{"compound": "P6₃/mmc NiAs (10-10)/F-43m AlAs (110)", "method": "r2SCAN+rVV10", "shortest distance across [Å]": 2.41, "interface dipole [eV]": 0.26}